Relaxed structures from a DFT study of a Ge vacancy near the interface of HfO2 on Ge(001)

They can include metastable forms and reference structures, such as a clean host or a free molecule. Learned potentials proposed many of the starting structures, and made any amorphous part.

A periodic cell (Ge175H8Hf74O172, charge -2), relaxed in HSE06:
429
Lattice="11.3521 11.3521 0 -11.3521 11.3521 0 -0.0988 -0.4446 27.7928" pbc="T T T"
Ge -0.278 20.172 0.428
Ge 0.416 2.465 0.473
Ge -5.507 7.957 0.501
Ge 5.902 7.952 0.478
Ge -0.231 8.726 0.515
Ge 0.348 13.768 0.523
Ge -3.157 16.888 0.517
Ge 3.33 5.007 0.642
Ge -3.222 5.52 0.56
Ge -8.67 11.402 0.617
Ge 2.659 11.384 0.609
Ge 3.286 16.356 0.637
Ge -2.541 11.255 0.713
Ge 8.767 11.333 0.669
Ge -6.216 14.597 0.661
Ge 5.102 14.597 0.665
Ge -1.532 6.998 1.716
Ge -4.264 9.771 1.732
Ge 7.095 9.797 1.716
Ge -1.515 18.403 1.673
Ge 4.246 6.9 1.932
Ge -7.126 12.732 1.937
Ge 4.2 12.72 1.93
Ge 1.465 15.433 1.946
Ge 4.199 18.243 1.947
Ge -1.244 1.417 2.041
Ge 1.505 4.09 1.955
Ge 1.333 9.882 2.004
Ge -4.38 15.461 2.034
Ge 1.3 21.265 1.966
Ge -1.254 12.717 2.112
Ge 6.922 15.446 2.068
Ge -0.039 5.588 3.177
Ge -5.667 11.231 3.212
Ge 5.676 11.229 3.205
Ge -0.053 16.968 3.156
Ge -2.86 8.405 3.274
Ge 2.816 8.397 3.285
Ge -2.854 19.778 3.254
Ge 2.771 19.768 3.265
Ge -2.845 14.1 3.371
Ge 8.513 14.1 3.359
Ge 0.038 11.242 3.549
Ge -11.338 11.28 3.507
Ge -8.539 14.031 3.463
Ge 2.788 14.024 3.455
Ge -5.685 16.955 3.46
Ge 5.63 16.956 3.477
Ge -1.426 4.223 4.724
Ge 1.379 6.971 4.676
Ge -7.109 9.839 4.673
Ge 4.258 9.843 4.695
Ge -4.257 12.614 4.715
Ge 7.095 12.61 4.7
Ge -1.422 15.588 4.715
Ge 1.362 18.331 4.671
Ge -4.262 7.043 4.786
Ge 7.102 7.061 4.778
Ge -1.467 9.789 4.786
Ge 9.879 9.819 4.765
Ge -7.115 15.499 4.811
Ge 4.214 15.485 4.814
Ge -9.928 12.676 4.909
Ge 1.438 12.667 4.932
Ge 5.689 14.05 6.146
Ge 2.778 16.939 6.144
Ge -0.024 19.746 6.139
Ge -0.027 2.8 6.208
Ge -2.825 5.627 6.184
Ge 2.799 5.59 6.153
Ge 0 8.38 6.154
Ge -5.7 8.462 6.164
Ge 5.662 8.459 6.18
Ge -8.472 11.23 6.21
Ge -2.861 11.246 6.179
Ge 2.891 11.22 6.241
Ge 8.475 11.24 6.183
Ge -5.655 14.069 6.156
Ge -0.029 14.155 6.2
Ge -2.829 16.986 6.18
Ge -4.262 4.16 7.546
Ge -7.142 7.012 7.543
Ge -1.465 1.344 7.581
Ge 1.409 4.216 7.62
Ge -1.405 7.014 7.628
Ge 4.203 7.032 7.566
Ge -9.942 9.8 7.564
Ge -4.26 9.844 7.603
Ge 1.411 9.798 7.591
Ge 7.072 9.862 7.636
Ge -7.053 12.675 7.61
Ge -1.438 12.686 7.581
Ge 4.312 12.672 7.634
Ge -4.253 15.526 7.567
Ge 1.423 15.546 7.618
Ge -1.415 18.379 7.63
Ge -5.712 5.585 8.945
Ge -0.017 -0.104 8.955
Ge -2.85 2.787 9.011
Ge 2.866 2.779 8.992
Ge 5.645 5.609 8.961
Ge -8.539 8.403 9.009
Ge 2.81 8.402 9.049
Ge -2.791 8.487 9.036
Ge -5.643 11.265 9.026
Ge -0.007 11.253 8.983
Ge -2.828 14.136 8.996
Ge 2.845 14.092 9.016
Ge 0.012 16.965 9.031
Ge 0.033 5.636 9.065
Ge 8.52 8.464 9.055
Ge 5.679 11.246 9.092
Ge 1.408 1.331 10.324
Ge -4.27 7.014 10.315
Ge -1.399 4.193 10.418
Ge 7.048 7.028 10.402
Ge -7.099 9.83 10.379
Ge 1.497 12.579 10.389
Ge -4.202 12.684 10.411
Ge 7.109 12.725 10.447
Ge -1.351 15.501 10.419
Ge 4.256 15.549 10.435
Ge 4.254 4.225 10.453
Ge 1.301 7.142 10.546
Ge -1.315 9.82 10.52
Ge 4.12 9.924 10.462
Ge 9.966 9.887 10.5
Ge 1.399 18.384 10.486
Ge -8.532 11.285 11.73
Ge -2.788 16.995 11.744
Ge 0.029 2.709 11.79
Ge -2.83 5.679 11.761
Ge -5.68 8.395 11.767
Ge 5.631 8.509 11.789
Ge 0.059 13.987 11.774
Ge -5.625 14.11 11.795
Ge 2.722 5.605 11.851
Ge -2.694 11.39 11.857
Ge 8.606 11.4 11.903
Ge 5.625 14.072 11.86
Ge 2.768 16.914 11.887
Ge 2.494 10.98 12.018
Ge 0.043 19.835 11.979
Ge 0.266 8.756 12.199
Ge -4.087 4.073 13.106
Ge -4.237 9.931 13.057
Ge 7.036 10.028 13.139
Ge 4.038 12.616 13.057
Ge -7.167 12.739 13.122
Ge -3.944 15.326 13.135
Ge 4.299 6.929 13.183
Ge -7.131 6.995 13.233
Ge -1.381 7.094 13.215
Ge 1.309 4.172 13.263
Ge -9.841 9.98 13.347
Ge 1.371 15.424 13.264
Ge -1.411 18.35 13.323
Ge -1.276 1.403 13.433
Ge -1.067 12.503 13.413
Ge -5.304 16.93 14.222
Ge -5.425 5.652 14.301
Ge -5.807 11.206 14.381
Ge -0.562 5.173 14.47
Ge -3.103 8.361 14.541
Ge 8.236 8.415 14.472
Ge 5.472 11.322 14.49
Ge -2.058 14.485 14.523
Ge -0.482 16.41 14.468
Ge 2.699 2.654 14.61
Ge -2.241 3.348 14.594
O 6.922 7.153 14.644
Ge -8.126 8.774 14.622
O -4.543 7.232 14.713
Ge 2.717 13.891 14.69
Ge 0.381 0.216 14.924
O -6.935 10.056 15.222
Ge 0.65 11.255 15.23
O 4.451 10.191 15.325
Ge 3.728 7.452 15.496
H -5.043 11.909 15.514
H 6.323 12.143 15.525
O 1.626 1.464 15.568
O 1.645 12.852 15.76
O 3.871 14.558 15.773
O -7.576 14.69 15.773
H -0.075 5.439 15.885
H -0.067 16.681 15.903
O -5.438 5.239 16.032
O -5.452 16.619 15.983
O -8.687 8.49 16.238
O 8.023 8.799 16.215
O -2.66 3.073 16.298
O 3.087 5.975 16.296
O 2.547 8.49 16.29
O -3.296 8.811 16.279
O 11.022 10.856 16.343
O -2.441 14.285 16.305
O 3.102 17.082 16.27
O -2.845 17.263 16.639
O -2.866 5.99 16.733
O 4.967 7.978 16.698
O -0.555 11.362 16.654
Hf -4.724 7.134 16.841
Hf 6.794 7.095 16.796
O 0.137 19.201 16.894
O -0.14 8.115 17.147
O -6.303 8.156 17.204
Hf 3.986 9.922 17.279
O -3.349 11.777 17.287
O -9.184 10.7 17.402
O 4.214 12.005 17.389
O -7.011 12.058 17.365
Hf -3.717 15.494 17.419
Hf 4.072 15.776 17.391
Hf 1.91 18.211 17.379
Hf -3.833 4.217 17.489
Hf 4.114 4.446 17.455
Hf -7.263 9.877 17.504
O 1.988 10.619 17.526
O 8.098 11.898 17.535
O 5.822 14.395 17.517
O -5.512 14.473 17.486
Hf 1.626 7.079 17.567
Hf -8.959 12.645 17.824
O 2.304 3.362 17.878
O 0.188 5.729 17.947
Hf 6.147 12.465 17.899
O 2.28 14.64 17.944
O 0.273 17.007 17.927
Hf 0.446 21 17.893
O 6.031 10.261 17.991
Hf -5.095 12.541 17.998
Hf 2.321 12.606 17.958
Hf -1.546 12.86 17.983
Hf 8.175 9.928 18.142
Hf -1.434 18.22 18.055
Hf -3.259 9.884 18.171
Hf 0.114 9.935 18.208
O -5.271 10.376 18.247
O 5.93 5.703 18.327
Hf -1.607 6.848 18.266
O -1.453 20.254 18.343
O -5.508 5.654 18.357
O 7.713 7.707 18.51
O 0.44 1.308 18.599
Hf -1.677 1.632 18.635
O -3.726 7.752 18.551
O 2.82 5.716 18.763
O 0.454 12.515 18.775
O -3.303 13.874 18.79
O -0.871 14.716 18.811
O 2.842 16.952 18.807
O 1.952 19.663 18.805
O -0.899 3.588 18.917
O -3.05 5.306 19.005
O -1.661 11.091 18.953
O 8.029 14.147 19.022
O -2.9 16.466 18.963
O 1.6 8.336 19.059
O -1.559 8.794 19.06
Hf 0.962 4.223 19.152
Hf 0.939 15.556 19.154
O 9.677 11.094 19.308
O 3.86 9.733 19.396
O -7.411 9.936 19.534
O -7.119 15.137 19.748
O -10.506 10.301 19.822
O 5.679 12.274 19.799
O -8.519 12.507 19.798
Hf -4.599 6.469 19.947
O -5.628 12.395 19.896
O 2.827 12.417 19.932
O 4.24 15.071 19.933
Hf -4.453 17.775 19.921
O -1.126 18.144 19.983
O 7.535 10.118 20.07
O -1.177 6.242 20.17
O -3.665 10.203 20.176
O 0.464 10.315 20.178
Hf 5.54 10.211 20.436
Hf -2.263 15.066 20.421
Hf -2.232 4.121 20.489
O 5.959 8.129 20.48
O -5.39 8.205 20.56
Hf -5.665 10.287 20.576
Hf 0.841 0.845 20.678
O -1.318 1.826 20.748
O 1.214 2.896 20.745
Hf 3.41 5.484 20.742
Hf -8.942 9.126 20.685
Hf 2.355 9.124 20.78
O 1.249 14.319 20.769
Hf 3.365 16.772 20.792
O 1.293 5.417 20.854
Hf 0.829 12.319 20.936
O -1.251 13.058 20.889
Hf -6.983 13.501 20.873
O 1.252 16.853 20.855
Hf -1.797 10.178 20.957
Hf 4.421 13.411 20.953
Hf 9.182 10.449 21.182
O 3.325 7.377 21.317
O -3.476 16.621 21.251
O 3.34 18.714 21.268
O -3.534 5.496 21.354
O 5.388 5.783 21.41
O -6.02 5.792 21.458
O -0.886 15.866 21.639
Hf -0.462 18.089 21.817
O 4.148 9.582 21.939
O -1.969 19.976 21.934
O -0.864 4.352 21.972
Hf -0.463 6.656 21.98
O -1.907 8.44 21.954
O -7.212 9.57 22.012
O -9.396 10.876 21.989
O 0.831 19.714 22.019
O -3.283 3.144 22.09
O 0.834 8.275 22.071
O 1.925 10.834 22.079
O -3.259 14.318 22.112
O 10.843 11.207 22.179
O 5.337 11.689 22.232
O -5.93 11.653 22.275
O 3.089 4.379 22.405
Hf -6.247 7.755 22.401
Hf 5.156 7.765 22.356
O -0.559 11.061 22.393
O 8.222 11.67 22.43
Hf 1.047 3.958 22.518
O -3.027 11.347 22.455
O -8.15 13.111 22.47
O 3.146 13.12 22.483
O -5.993 14.468 22.491
Hf 0.907 15.361 22.522
O 2.941 15.79 22.53
O 5.271 14.512 22.59
Hf -4.574 15.852 22.731
Hf -1.775 1.953 22.803
Hf -4.638 4.538 22.765
O 6.716 9.239 22.778
Hf -1.887 12.964 22.811
O -4.646 9.154 22.878
O 0.304 13.364 23.075
O 0.289 2.133 23.294
O 6.76 6.719 23.305
Hf -7.74 11.232 23.284
Hf 3.556 11.245 23.325
Hf 0.58 21.227 23.349
O -4.672 6.664 23.409
O -1.837 17.844 23.352
O 0.806 5.809 23.464
O -1.836 6.401 23.486
Hf 0.603 9.749 23.46
O 0.67 17.171 23.478
Hf -3.013 8.145 23.746
Hf 8.337 8.21 23.692
Hf -4.605 11.059 23.819
Hf 6.664 11.134 23.796
Hf -7.525 14.585 23.923
Hf 3.679 14.582 23.973
O 2.492 9.671 24.188
O -8.945 9.813 24.242
O -6.829 7.497 24.327
O 4.614 7.5 24.301
O -1.677 14.76 24.45
O -1.03 20.446 24.397
O -1.914 3.4 24.459
O -1.001 8.929 24.477
O 1.856 3.711 24.561
O 1.645 15.007 24.595
O -3.948 16.004 24.64
O -4.106 4.566 24.745
O 4.889 4.722 24.73
O -6.409 10.481 24.675
O 4.924 10.476 24.657
O 9.353 12.341 24.652
O -4.072 12.854 24.724
O -1.507 12.307 24.786
O 6.735 12.911 24.841
O -3.291 9.899 24.949
O 7.975 9.944 24.898
O 2.83 12.71 24.851
O -8.285 12.779 24.889
O 4.69 16.082 24.86
O -11.044 11.234 25.026
Hf 0.82 13.031 25.049
Hf -2.014 16.755 25.018
Hf 1.087 1.755 25.151
Hf -2.109 5.35 25.161
Hf 6.083 6.302 25.243
O 0.464 10.992 25.169
Hf -5.396 6.264 25.307
Hf 1.428 5.703 25.423
Hf 1.397 17.077 25.41
O -3.325 6.997 25.521
O -3.257 18.395 25.462
Hf -7.757 8.85 25.578
Hf 3.646 8.815 25.586
Hf 9.75 10.623 25.582
Hf -1.502 10.477 25.668
Hf 8.26 13.693 25.729
O 2.189 7.469 25.775
Hf -2.654 13.662 25.828
O 2.134 18.863 25.753
O -0.384 5.68 26.104
O -0.392 17.101 26.132
O -0.149 2.449 26.629
O 5.246 7.798 26.638
O -6.178 7.795 26.664
O -0.361 13.68 26.692
O 2.57 4.841 26.869
O -2.715 15.477 26.936
O 2.503 16.226 26.883
H 0.311 19.368 26.915
O -2.784 4.097 26.979
H 0.361 7.904 27.008
O -2.709 11.816 27.037
O 8.529 11.927 27.015
H -5.848 13.759 27.041
H 5.498 13.767 27.049
O -8.017 9.944 27.238
O 3.318 9.947 27.213
O -4.704 6.039 27.644
O -1.431 9.654 27.65
O 9.872 9.761 27.572
O -9.815 12.193 27.597
O -4.639 17.401 27.6
O 1.469 12.173 27.659

A periodic cell (Ge175H8Hf74O172, charge -3, net moment 1 μB), relaxed in HSE06:
429
Lattice="11.3521 11.3521 0 -11.3521 11.3521 0 -0.0988 -0.4446 27.7928" pbc="T T T"
Ge -0.29 8.822 0.432
Ge 0.333 2.345 0.476
Ge -3.153 5.495 0.538
Ge 5.831 7.941 0.484
Ge -5.42 7.951 0.479
Ge 0.43 13.839 0.526
Ge -0.258 20.1 0.465
Ge 8.793 11.263 0.6
Ge 2.689 11.392 0.624
Ge -3.249 16.87 0.589
Ge 3.271 4.963 0.665
Ge -8.69 11.315 0.655
Ge -2.603 11.341 0.703
Ge -6.261 14.568 0.683
Ge 5.13 14.597 0.69
Ge 3.342 16.363 0.704
Ge -1.509 7.025 1.67
Ge 7.086 9.772 1.685
Ge -1.545 18.363 1.698
Ge -4.254 9.788 1.75
Ge 1.431 4.024 1.926
Ge 4.18 6.88 1.934
Ge -7.16 12.689 1.948
Ge 1.288 9.912 1.971
Ge 4.222 12.724 1.955
Ge 1.509 15.451 2.009
Ge 4.268 18.252 1.957
Ge 1.299 21.191 2.019
Ge -1.302 1.348 2.058
Ge -1.246 12.767 2.067
Ge -4.453 15.436 2.091
Ge 6.939 15.481 2.075
Ge -0.052 5.584 3.153
Ge -5.681 11.219 3.231
Ge 5.682 11.204 3.204
Ge -0.068 16.948 3.184
Ge -2.847 8.401 3.265
Ge 2.759 8.402 3.264
Ge 2.794 19.725 3.295
Ge -2.89 19.755 3.257
Ge -2.855 14.097 3.375
Ge 8.487 14.079 3.355
Ge 5.596 5.598 3.485
Ge 0.008 11.269 3.526
Ge -8.586 14.002 3.457
Ge 2.809 14.014 3.493
Ge 5.647 16.952 3.51
Ge -0.012 22.588 3.519
Ge -1.443 4.211 4.704
Ge 1.35 6.962 4.671
Ge -7.114 9.823 4.694
Ge 4.229 9.827 4.677
Ge -4.264 12.604 4.723
Ge 7.077 12.597 4.708
Ge -1.446 15.573 4.736
Ge 1.358 18.302 4.693
Ge 4.18 4.125 4.823
Ge 7.059 7.045 4.784
Ge -4.251 7.05 4.798
Ge -1.475 9.797 4.779
Ge 9.847 9.787 4.777
Ge 4.219 15.485 4.846
Ge -9.958 12.647 4.915
Ge 1.417 12.659 4.935
Ge -0.05 19.717 6.147
Ge -0.052 2.788 6.202
Ge -2.834 5.61 6.183
Ge 2.76 5.587 6.164
Ge -0.023 8.374 6.153
Ge 5.618 8.444 6.184
Ge -5.707 8.451 6.183
Ge -8.488 11.212 6.215
Ge -2.874 11.234 6.19
Ge 2.865 11.201 6.234
Ge 8.45 11.223 6.191
Ge 5.679 14.033 6.164
Ge -5.68 14.058 6.156
Ge -0.055 14.134 6.214
Ge 2.756 16.911 6.176
Ge -2.867 16.969 6.184
Ge -4.268 4.145 7.554
Ge 1.373 4.204 7.625
Ge -1.426 7.001 7.627
Ge 4.167 7.02 7.586
Ge -4.276 9.842 7.62
Ge 1.394 9.777 7.598
Ge 7.032 9.848 7.633
Ge -7.076 12.664 7.615
Ge -1.457 12.667 7.607
Ge 4.28 12.655 7.63
Ge 9.863 12.686 7.58
Ge -4.289 15.517 7.58
Ge 1.382 15.522 7.641
Ge 4.192 18.349 7.554
Ge -1.458 18.356 7.636
Ge 1.383 21.138 7.556
Ge -0.036 -0.116 8.944
Ge -5.731 5.561 8.947
Ge -2.865 2.773 9.028
Ge 2.844 2.774 8.988
Ge 5.611 5.595 8.983
Ge -2.815 8.467 9.039
Ge -0.016 11.231 9.005
Ge -5.66 11.263 9.043
Ge -2.856 14.124 9.012
Ge 2.813 14.066 9.019
Ge -0.045 16.935 9.047
Ge 2.773 19.739 9.004
Ge -0.006 5.621 9.071
Ge 2.777 8.394 9.079
Ge 8.463 8.436 9.053
Ge 5.636 11.23 9.09
Ge 1.378 1.332 10.312
Ge -4.292 6.992 10.315
Ge -1.421 4.179 10.447
Ge 6.974 7.04 10.435
Ge -7.138 9.819 10.362
Ge 1.489 12.554 10.418
Ge -4.232 12.696 10.445
Ge 7.076 12.7 10.434
Ge 4.222 15.524 10.427
Ge 4.214 4.209 10.47
Ge -1.326 9.785 10.534
Ge 4.114 9.902 10.489
Ge 9.934 9.861 10.455
Ge -1.413 15.494 10.47
Ge 1.346 18.366 10.473
Ge 1.298 7.069 10.559
Ge -5.735 8.365 11.738
Ge -8.558 11.283 11.708
Ge 0.027 2.699 11.816
Ge -2.863 5.672 11.783
Ge -2.732 11.339 11.85
Ge 0.059 13.983 11.787
Ge 5.589 14.049 11.846
Ge -5.655 14.124 11.835
Ge -2.88 16.993 11.775
Ge 2.78 5.639 11.899
Ge 5.494 8.425 11.877
Ge 8.568 11.343 11.854
Ge 2.729 16.903 11.86
Ge -0.026 19.802 11.957
Ge 2.495 10.97 12.054
Ge 0.222 8.659 12.203
Ge -4.305 9.9 13.024
Ge -4.156 4.064 13.095
Ge 6.994 9.993 13.092
Ge 4.071 12.585 13.121
Ge -7.195 12.718 13.133
Ge -7.184 6.972 13.219
Ge -4.141 15.477 13.237
Ge 1.323 4.189 13.279
Ge -1.42 7.042 13.299
Ge -9.887 9.95 13.272
Ge 1.344 15.454 13.285
Ge -1.5 18.352 13.335
Ge -1.345 1.353 13.367
Ge 3.892 7.212 13.438
Ge -1.203 12.59 13.395
Ge -5.499 5.624 14.327
Ge 5.718 5.751 14.302
Ge -5.857 11.155 14.389
Ge -2.298 3.303 14.518
Ge -0.589 5.096 14.504
Ge -3.218 8.327 14.51
Ge 8.146 8.403 14.509
Ge 5.663 11.43 14.53
Ge -0.536 16.428 14.468
Ge 2.632 2.583 14.634
Ge -8.195 8.763 14.582
Ge -2.18 14.561 14.56
O -4.654 7.206 14.712
O 6.761 7.234 14.736
Ge 2.693 13.892 14.689
Ge 0.288 0.137 14.821
Ge 1.871 8.713 14.822
Ge 0.438 11.38 15.115
O -6.977 9.993 15.224
H 6.569 12.419 15.321
O 1.505 1.372 15.483
H -5.062 11.838 15.516
O 4.921 10.301 15.602
O 1.544 12.812 15.621
O 0.783 7.556 15.655
H -0.086 16.698 15.889
H -0.234 5.181 15.974
O -5.507 16.58 16.018
O -5.539 5.248 16.067
O -7.801 14.222 16.087
O 3.587 14.274 16.141
O -2.738 3.068 16.227
O -3.556 8.861 16.194
O 2.521 19.832 16.169
O 3.151 5.695 16.319
O 2.929 8.611 16.309
O 8.067 8.79 16.262
O 10.967 10.805 16.257
O -2.447 14.281 16.337
O 3.024 17.013 16.343
O -0.581 11.461 16.61
O -2.968 5.998 16.657
O -2.837 17.229 16.672
Hf 6.657 7.082 16.859
Hf -4.822 7.185 16.864
O -0.041 19.271 17.01
Hf 1.992 7.026 17.267
O -6.487 8.043 17.268
O -3.289 11.781 17.319
Hf -3.848 4.249 17.438
O 5.172 8.115 17.441
Hf 4.183 9.888 17.419
O 2.133 10.763 17.432
O -7.021 11.953 17.357
O -5.516 14.369 17.441
Hf -3.784 15.484 17.423
Hf 1.863 18.266 17.381
Hf 4.06 4.418 17.489
Hf -7.322 9.842 17.542
O -9.237 10.706 17.473
O 8.129 11.862 17.461
Hf 3.982 15.773 17.54
O 4.406 12.081 17.566
Hf -8.925 12.727 17.64
O 5.794 14.484 17.566
O -1.238 8.794 17.77
Hf 2.512 12.74 17.77
O 0.306 16.983 17.826
O 0.225 6.006 17.9
Hf -5.111 12.451 17.948
Hf 0.351 21.08 17.936
O 2.153 3.404 17.992
Hf -1.642 6.832 18.096
Hf -3.148 9.868 18.078
Hf 8.119 9.867 18.089
O -5.255 10.291 18.126
Hf 6.316 12.602 18.082
Hf -1.548 12.881 18.062
Hf 0.33 10.165 18.213
O 2.18 14.724 18.15
Hf -1.457 18.015 18.179
O 6.211 10.404 18.344
Hf -1.552 1.498 18.426
O -5.419 5.702 18.417
O -5.407 16.944 18.363
O 0.503 1.237 18.538
O 7.83 7.667 18.529
O -3.642 7.778 18.528
O 9.931 10.757 18.668
O 0.527 12.412 18.693
O -0.908 3.524 18.774
O 2.829 5.704 18.807
O 1.696 8.468 18.792
O -3.257 13.915 18.831
O 1.94 19.731 18.816
O 8.001 14.005 18.878
O -0.824 14.699 18.862
O 2.814 17.066 18.887
O -2.898 5.24 18.985
O -1.586 11.001 18.994
O -2.976 16.479 18.96
Hf 0.864 4.402 19.104
O -1.121 19.761 19.182
Hf 0.862 15.712 19.314
O -7.407 9.942 19.565
O 4.035 9.922 19.566
O -8.495 12.556 19.711
O -7.104 15.116 19.8
O -5.588 12.322 19.856
O 2.876 12.519 19.852
O 4.266 15.114 19.894
Hf -4.481 17.785 19.928
Hf -4.473 6.47 19.97
O -1.317 7.021 20.029
O -10.679 10.314 19.969
O 5.874 12.378 19.991
O 7.968 10.074 20.136
O -3.65 10.214 20.083
O -0.967 17.165 20.08
O 0.621 10.304 20.154
Hf -2.329 3.816 20.407
Hf -2.192 15.228 20.419
O -1.358 1.566 20.483
O -5.356 8.184 20.523
O 6.075 8.179 20.532
O 1.183 3.068 20.636
Hf -5.636 10.263 20.587
Hf 5.84 10.25 20.599
Hf 1.068 1.009 20.676
Hf 3.395 5.459 20.749
Hf -8.943 9.119 20.703
Hf 2.463 9.167 20.669
Hf 9.896 9.731 20.669
Hf 0.953 12.304 20.782
O -1.263 12.951 20.829
Hf 3.448 16.807 20.834
O 1.231 5.628 20.862
Hf 4.421 13.43 20.919
Hf -6.906 13.462 20.868
O 1.248 14.304 20.854
Hf -1.987 10.799 21.102
O 1.328 16.812 21.052
O 3.385 7.393 21.185
O -3.579 5.208 21.264
O -3.43 16.751 21.292
O 3.325 18.742 21.335
O 5.378 5.776 21.383
O -0.896 4.616 21.521
O -5.97 5.843 21.461
Hf -0.374 6.846 21.705
O -1.978 19.524 21.855
O 0.689 19.648 21.93
O -1.825 9.017 21.992
O -7.212 9.582 22
O 4.173 9.552 22.037
O -9.452 10.843 22.005
O 2.017 10.888 22.015
O -0.863 15.465 22.005
Hf -0.484 17.882 21.956
O 0.938 8.36 22.095
O -3.281 14.414 22.062
O -3.1 2.956 22.165
O 10.661 10.891 22.207
O -6.026 11.733 22.249
O 5.358 11.67 22.308
O -8.255 13.121 22.302
Hf 0.823 4.024 22.446
Hf -6.209 7.784 22.383
Hf 5.149 7.761 22.36
O -0.437 11.369 22.445
O 8.059 11.43 22.45
O 2.864 4.473 22.456
O -3.121 11.729 22.461
Hf 9.466 12.699 22.496
O 3.202 13.179 22.539
O 5.424 14.443 22.513
O -6.112 14.56 22.501
O 3.148 15.801 22.57
O -4.664 9.315 22.72
Hf 1.116 15.304 22.657
Hf -4.579 15.862 22.711
O 0.268 1.977 22.794
Hf -4.534 4.457 22.843
O 6.694 9.161 22.843
Hf -1.669 13.35 22.892
O -1.864 6.68 23.065
O 6.696 6.629 23.349
O -4.524 6.74 23.314
Hf 3.601 11.238 23.313
Hf -7.842 11.265 23.296
Hf 0.554 9.885 23.39
Hf 0.571 21.106 23.394
O 0.362 13.549 23.501
O 0.724 17.131 23.54
O -1.841 17.685 23.502
O 0.401 5.767 23.586
Hf -2.956 8.357 23.576
Hf 8.331 8.135 23.697
Hf -4.685 11.203 23.797
Hf 6.703 11.139 23.892
Hf -7.721 14.587 23.882
Hf 3.935 14.586 23.977
O -8.907 9.685 24.177
O -6.658 7.52 24.346
O 4.545 7.496 24.284
O 2.378 9.847 24.298
O -1.038 20.326 24.399
O -1.154 3.533 24.51
O 1.635 3.682 24.486
O -1.006 9.094 24.495
O -1.949 14.784 24.509
O -3.484 4.469 24.609
O -6.465 10.511 24.645
O 9.707 12.429 24.57
O 5.277 16.061 24.619
Hf -1.635 5.556 24.712
O 4.913 10.435 24.706
O -2.019 12.38 24.716
O -8.617 12.763 24.696
O 1.983 15.102 24.689
O -4.153 15.911 24.726
O 4.601 4.72 24.83
O 7.088 12.955 24.795
Hf 0.622 1.834 24.852
O 8.039 9.918 24.894
O -3.383 9.988 24.876
O 3.168 12.791 24.948
O -4.673 12.948 24.864
O -10.989 11.12 24.978
O 0.311 11.26 25.152
Hf -2.134 16.719 25.205
Hf 5.926 6.243 25.252
Hf -5.099 6.414 25.263
O -3.092 7.037 25.335
Hf 1.183 13.088 25.297
Hf 1.46 5.705 25.439
Hf -2.71 2.619 25.55
Hf 1.411 17.061 25.494
O -3.373 18.365 25.487
Hf -7.692 8.85 25.563
Hf 3.629 8.865 25.562
Hf 9.794 10.601 25.575
Hf -1.607 10.65 25.624
O 2.19 7.476 25.713
O 2.217 18.824 25.724
Hf -3.141 13.713 25.755
O -0.324 5.848 26.173
O -0.414 17.06 26.163
O -0.339 2.25 26.645
O -6.03 7.848 26.632
O 5.16 7.76 26.642
O -0.092 13.879 26.692
O 2.481 4.806 26.902
H 0.299 8.047 26.913
O 8.64 11.8 26.927
O 2.612 16.29 26.938
O -2.825 15.447 27.002
H 0.389 19.258 26.997
O -2.751 3.9 27.127
O -2.862 11.936 27.052
H -5.863 13.744 27.067
H 5.486 13.777 27.064
O -8.025 9.898 27.238
O 3.333 9.921 27.25
O -4.561 6.081 27.549
O 9.928 9.664 27.557
O -1.505 9.768 27.603
O 1.572 12.232 27.616
O -4.715 17.377 27.647
O -9.915 12.05 27.724
